DFT results

Na2InGaS4 [I-4] (on the lattice of Na2InGaSe4) was studied in PBEsol, where its εs equals 11.3.
rhombohedral Mg2Zn2Se3Te [R3m] was studied in PBEsol (remark: without LO-TO splitting), where its top zone-centre optical mode equals 311 cm-1.